Computed values

BLYP gives Ni2AuSn2 [P3m1] an electronic density of states near the Fermi level (within about 0.2 eV) of 0.492 states/eV per atom.

rVV10+SOC predicts that ZrV2S4Se2 [P-3m1] has an electronic density of states near the Fermi level (within about 0.2 eV) of 0.433 states/eV per atom, a maximum atom-resolved spin moment of 1.152 μ_B and a maximum absolute site-resolved orbital moment m_orb of 0.014 μ_B.

vdW-DF-C09 gives RuPtGa2 [Fm-3m] an electronic density of states near the Fermi level (within about 0.2 eV) of 0.427 states/eV per atom.

vdW-DF3-opt1 gives SnGeSb2S5 [R3m] an electronic density of states near the Fermi level (within about 0.2 eV) of 0.119 states/eV per atom.

r2SCAN predicts that Ca2ZnNi2 [Immm] (+1.6% (100) biaxial strain) has an electronic density of states near the Fermi level (within about 0.2 eV) of 0.503 states/eV per atom, an energy difference ΔE with respect to the unstrained lattice of 2.611 meV per atom and an average in-plane stress (σxx + σyy)/2 (tensile > 0) of 1.347 GPa.

HSE06 predicts that W2Mo3 [R-3m] has an electronic density of states near the Fermi level (within about 0.2 eV) of 0.393 states/eV per atom.

MS-B86bl gives ZrCoNiZn [F-43m] an electronic density of states near the Fermi level (within about 0.2 eV) of 0.839 states/eV per atom and an avg. Fermi velocity vF of 2.990 10⁵ m/s.

WC gives Mn2InB2 [Cmmm] an electronic density of states near the Fermi level (within about 0.2 eV) of 0.710 states/eV per atom.

PBEsol predicts that V3Ru2Ir [C2/m] (at the lattice parameters of V3Co2Ir) has an electronic density of states near the Fermi level (within about 0.2 eV) of 1.118 states/eV per atom.

r²SCAN+SOC gives Hf4Ru [I4/m] an electronic density of states near the Fermi level (within about 0.2 eV) of 1.051 states/eV per atom.

SCAN predicts that MnGa [P2_13] has an electronic density of states near the Fermi level (within about 0.2 eV) of 0.676 states/eV per atom, a spin polarization near the Fermi level of -75.02 % and a maximum atom-resolved spin moment of 3.323 μ_B.

r2SCAN predicts that HfRuIrGa [F-43m] (on the lattice of TiRuIrGa) has an electronic density of states near the Fermi level (within about 0.2 eV) of 0.059 states/eV per atom.

r²SCAN+D4 gives SrHg2O3 [Immm] an electronic density of states near the Fermi level (within about 0.2 eV) of 0.197 states/eV per atom.

Experiment gives Mn3Pt (Pm-3m) an ordered moment of 3 μB (Cu3Au type, for Mn, 77 K, atomically ordered). WC gives L12 Mn3Pt [Pm-3m] an electronic density of states near the Fermi level (within about 0.2 eV) of 1.366 states/eV per atom, an avg. Fermi velocity vF of 2.398 10⁵ m/s, a spin polarization near the Fermi level of -35.87 % and a maximum atom-resolved spin moment of 3.581 μ_B.

OFR2 gives PtPdSi4 [P4/mmm] (at 15 GPa) an electronic density of states near the Fermi level (within about 0.2 eV) of 0.203 states/eV per atom.

HISS predicts that YPd5Si [P4/mmm] has an electronic density of states near the Fermi level (within about 0.2 eV) of 0.114 states/eV per atom.

r2SCAN predicts that CuGeSiP3 [Cm] has an electronic density of states near the Fermi level (within about 0.2 eV) of 0.049 states/eV per atom.

r2SCAN gives LaZnGa [Ima2] an electronic density of states near the Fermi level (within about 0.2 eV) of 0.384 states/eV per atom, a free-carrier plasma energy averaged over all directions of 2.162 eV and a ρ × λ (directional average) of 41.74 10⁻¹⁶ Ω m².

r²SCAN+rVV10 gives Hf2ZrSeTe5 [P3m1] (at 6 GPa) an electronic density of states near the Fermi level (within about 0.2 eV) of 0.245 states/eV per atom.

vdW-DF-C09 predicts that Pd2Pt2Al [C2/m] (on the lattice of Ni2Pt2Al) has an electronic density of states near the Fermi level (within about 0.2 eV) of 0.713 states/eV per atom.

MS1 predicts that Ti3VC2N2 [P4mm] has an electronic density of states near the Fermi level (within about 0.2 eV) of 0.348 states/eV per atom.

SG4 gives BaSr [Cmmm] an electronic density of states near the Fermi level (within about 0.2 eV) of 1.130 states/eV per atom, an avg. Fermi velocity vF of 3.138 10⁵ m/s, a free-carrier plasma energy averaged over all directions of 2.577 eV and a ρ × λ (directional average) of 28.82 10⁻¹⁶ Ω m².

r2SCAN gives LaPdMnGe2 [I-4m2] (at 20 GPa) an electronic density of states near the Fermi level (within about 0.2 eV) of 0.316 states/eV per atom, a spin polarization near the Fermi level of 10.55 % and a maximum atom-resolved spin moment of 3.701 μ_B.

LDA predicts that Rh3In [P6_3/mmc] has an electronic density of states near the Fermi level (within about 0.2 eV) of 0.770 states/eV per atom.